First-principles data

## Gd3O(CO3)3(OH) (R32)
HSE results
remark: the magnetic order is undecided
maximum local magnetic moment: 6.83 μB
volume magnetization μ0M: 0.00 T
ferromagnetic stabilization energy relative to the lowest competing magnetic order: 0.0 meV per magnetic atom